compound  space group  case  method  density of electronic states g(E) within roughly 0.4 eV on either side of the Fermi level [states/eV per atom]
Ca4Ir  Pm-3m  neutral iridium vacancy, 40-atom supercell  AM05  0.707